Simulation summary

formula; system; theory; ⁷⁵As NQCC [MHz]; Voronoi spin population of the atom [electrons]
GaAs; vacancy-B pair (V_Ga–B_Ga), charge -2, spin 1/2, about Cs symmetry, nucleus: As with 1 B at 2.13 Å and 2 Ga at 2.50 Å, with the most spin; PBEsol on HSE06 geometries; 31.1; 0.380